BaSrMgP2 [Cmc21]; r²SCAN and r²SCAN+rVV10; largest linear electro-optic coefficient 2.82 pm/V; max. electro-optic FOM (n³r) 57.9 pm/V; maximum n³r/ε with ε along the applied field 3.91 pm/V
SrMn2F6 [P-31m]; r²SCAN+U; volume 15 Å3/atom